Calculated properties

crystal	case	functional	remark	lower bound on log10(r_uptake on Cu(111) / r_uptake on SiO₂) at 150 °C	lower bound on log10(r_uptake on Cu(111) / r_uptake on SiO₂) at 250 °C	orders of magnitude by which uptake on Cu(111) is faster than on SiO₂ at 150 °C, upper limit	orders of magnitude by which uptake on Cu(111) is faster than on SiO₂ at 250 °C, upper limit
Cu(111) (clean) vs. a-SiO₂ (4.1 OH nm⁻²)	initial uptake of HfI4 after the inhibitor acetic acid (100 Pa; a full layer wherever it stays), 10 Pa precursor partial pressure	transition-state theory on r²SCAN+rVV10 (no better than guessing on published processes)	this method missed its lab check on sticking probabilities; first steps on ideal surfaces, not a film's selectivity; one patch of a glass that a learned potential made; the limits are for a further step that takes 1 s or no time; the reference surface relaxed to a lower form; the slab has a lower form; this approach missed its lab check on selectivity; uptake on Cu(111) is rough; uptake on SiO2 may be too high	-8.3	-7.9	-2.9	-3.2